DFT results

PBEsol predicts that Zn3SnSe2Te2 [P4/mmm, No. 123] has a N(E) within ~0.2 eV of E_F of 0.263 states/eV per atom.

r2SCAN-L predicts that Mo2Cu3Ni3 [P-6m2, No. 187] has a N(E) within ~0.2 eV of E_F of 1.305 states/eV per atom.

LDA predicts that Ta3Mo4 [I4mm, No. 107] has a N(E) within ~0.2 eV of E_F of 0.552 states/eV per atom.

r2SCAN-L gives Hf4FeCu3 [Pmmm] a N(E) within ~0.2 eV of E_F of 0.960 states/eV per atom.

r2SCAN predicts that Ti2Rh4Ni2B [I4/mmm, No. 139] (ε = +2% along [110], all other strain components zero) has a N(E) within ~0.2 eV of E_F of 0.658 states/eV per atom, a strain energy per atom of 5.410 meV per atom and a σ (uniaxial, tension positive) of 6.675 GPa.

HSE06 predicts that RhCo4Ga5 [P4/mmm, No. 123] (-0.5% axial strain in the [001] direction) has a N(E) within ~0.2 eV of E_F of 0.315 states/eV per atom, a spin polarization near the Fermi level of -18.21 % and a largest single-site spin moment (m_max) of 1.190 Bohr magnetons.

PBEsol predicts that CsCl-type InP has a N(E) within ~0.2 eV of E_F of 0.562 states/eV per atom and an average band velocity magnitude at E_F of 9.662 10⁵ m/s.

r2SCAN gives hcp Mn [P63/mmc] (at 10 GPa, started as hcp) a N(E) within ~0.2 eV of E_F of 1.190 states/eV per atom.

HISS gives RuAl4Ni5 [P3m1, No. 156] (in the unit cell of RuCo4Ni5) a N(E) within ~0.2 eV of E_F of 0.292 states/eV per atom, a spin polarization near the Fermi level of -8.95 % and a largest single-site spin moment (m_max) of 1.178 Bohr magnetons.

r2SCAN gives MnTe2 [P-3m1, No. 164] a N(E) within ~0.2 eV of E_F of 0.401 states/eV per atom, an average band velocity magnitude at E_F of 6.197 10⁵ m/s, a spin polarization near the Fermi level of 65.76 % and a largest single-site spin moment (m_max) of 3.680 Bohr magnetons. Experimentally, MnTe2 (pyrite, Pa-3) has an ordered moment of 5 μB (for Mn).

PBEsol predicts that MoRu2 [C2/m, No. 12] (+3% axial strain in the [100] direction) has a N(E) within ~0.2 eV of E_F of 0.840 states/eV per atom, a strain energy per atom of 15.62 meV per atom and a σ (uniaxial, tension positive) of 11.67 GPa.

r2SCAN predicts that ThCr2Si2-type BaPd2As2 (at p = 1.5 GPa) has a N(E) within ~0.2 eV of E_F of 0.425 states/eV per atom.

optB88-vdW gives LaPd2Al2 [P4/nmm, No. 129] (+1.5% (001) biaxial strain) (remark: doubtful) a N(E) within ~0.2 eV of E_F of 0.656 states/eV per atom.

TM predicts that V3GaC [Cmcm, No. 63] (at p = 6 GPa) has a N(E) within ~0.2 eV of E_F of 0.580 states/eV per atom.

WC predicts that AuNiSn [P-62m, No. 189] (+0.8% (11-20) biaxial strain) has a N(E) within ~0.2 eV of E_F of 0.591 states/eV per atom.

r2SCAN+rVV10 gives K2MgCoH6 [P-3m1] a N(E) within ~0.2 eV of E_F of 0.296 states/eV per atom.

PBEsol predicts that Sc3PtAu2 [P4/mmm, No. 123] (remark: doubtful) has a N(E) within ~0.2 eV of E_F of 0.765 states/eV per atom.

HSE06 predicts that Mg2LaSmCu4 [P-6m2, No. 187] (-1% axial strain in the [0001] direction) has a N(E) within ~0.2 eV of E_F of 0.528 states/eV per atom, a spin polarization near the Fermi level of 18.63 % and a largest single-site spin moment (m_max) of 5.702 Bohr magnetons.

LDA predicts that TaW2C2 [P6_3/mmc, No. 194] has a N(E) within ~0.2 eV of E_F of 0.518 states/eV per atom.

mBEEF gives TaRu8 [I4/mmm, No. 139] a N(E) within ~0.2 eV of E_F of 1.077 states/eV per atom.

TASK gives Ca2MgPd4Al3 [P-4m2, No. 115] a N(E) within ~0.2 eV of E_F of 0.382 states/eV per atom.

PBEsol predicts that SrNbF6 [Fm-3m, No. 225] (ε = -3.6% along [110], all other strain components zero) has a N(E) within ~0.2 eV of E_F of 1.684 states/eV per atom, a strain energy per atom of 8.024 meV per atom and a σ (uniaxial, tension positive) of -3.101 GPa.

r2SCAN-L predicts that SrCa2Ga4 [Immm] has a N(E) within ~0.2 eV of E_F of 0.586 states/eV per atom.

r2SCAN+SOC predicts that Ba2PtCu [R3m] (-2.25% biaxial strain in the (0001) plane) has a N(E) within ~0.2 eV of E_F of 0.913 states/eV per atom, an average band velocity magnitude at E_F of 2.967 10⁵ m/s, a strain energy per atom of 9.387 meV per atom and an average of the two in-plane principal stresses (tension taken as positive) of -1.796 GPa.

HSE06 predicts that NbSn2S5Se [P3m1, No. 156] (-0.75% axial strain in the [11-20] direction) has a N(E) within ~0.2 eV of E_F of 0.194 states/eV per atom.

revTPSS gives YNi2B2C [I4/mmm, No. 139] ([001]–[100] shear strain: +3%) a N(E) within ~0.2 eV of E_F of 0.500 states/eV per atom.

r2SCAN+SOC gives VNi2Si2 [I4/mmm, No. 139] a N(E) within ~0.2 eV of E_F of 0.317 states/eV per atom, a largest single-site spin moment (m_max) of 1.043 Bohr magnetons and a largest orbital moment magnitude on any atom of 0.007 Bohr magnetons.

OFR2 gives NiAl4 [I4/m] (+1.2% biaxial strain in the (001) plane) a N(E) within ~0.2 eV of E_F of 0.425 states/eV per atom.

r2SCAN predicts that SnCd2S2Se [I4mm, No. 107] has a N(E) within ~0.2 eV of E_F of 0.116 states/eV per atom.

WC predicts that TaMo6 [I4/mmm, No. 139] has a N(E) within ~0.2 eV of E_F of 0.498 states/eV per atom.

WC gives MgAu2Ga [P6_3/mmc, No. 194] (+0.5% (11-20) biaxial strain) a N(E) within ~0.2 eV of E_F of 0.219 states/eV per atom, a strain energy per atom of 0.385 meV per atom and an average of the two in-plane principal stresses (tension taken as positive) of 0.749 GPa.

SCAN+rVV10 predicts that CuPtNi2Al2 [Amm2, No. 38] (+0.8% axial strain in the [001] direction) has a N(E) within ~0.2 eV of E_F of 0.407 states/eV per atom.